Simulation summary

Q: What does derived from HSE06, and from the study of self-trapping (r2SCAN, with the carrier's self-interaction removed), with any spin-orbit correction give for Zr4O5N2 in No. 108?
A: The calculated band gap, with any spin-orbit shift, less the depth of the self-trapped electron's level is 2.78 eV.

Task: estimate the derived from HSE06, and from the study of self-trapping (r2SCAN, with the carrier's self-interaction removed), with any spin-orbit correction result for dolomite-type MgSn(BO3)2.
Answer: calculated band gap, with any spin-orbit shift, less the depth of the self-trapped electron's level 3.71 eV

Task: estimate the derived from HSE06, and from the study of self-trapping (r2SCAN, with the carrier's self-interaction removed), with any spin-orbit correction result for TiSnO4 in No. 65.
Answer: calculated band gap, with any spin-orbit shift, less the depth of the self-trapped electron's level 2.47 eV